DFT-r2SCAN gives monoclinic Ca$_{2}$Lu$_{3}$N$_{4}$ [C2/m] (remark: the magnetic order is undecided) a largest local moment of 0.04 μ_B and a saturation magnetisation μ_0M_s of 0.08 T.